r²SCAN run on amorphous form of InGaZnO4, Zn atom (neighbours O at 1.89, 1.95 and 2.04 Å; H at 1.74 Å; nearest metal Ga at 3.02 Å; 1.74 Å from the defect) at an O vacancy holding one H (charge -1; as H on metal; the missing O was bonded to 1 In and 2 Zn; nearest metals Zn at 1.9 Å, In at 2.2 Å, Zn at 2.4 Å, Ga at 3.0 Å and Zn at 3.5 Å) (remark: such values missed their lab check; a learned potential made the glass; metals trap two of the electrons, and in HSE06 such forms are almost never as stable as charge +1) finished: QCC C_Q for Zn-67 = 23.1 MHz, asymmetry parameter η of the electric field gradient tensor = 0.32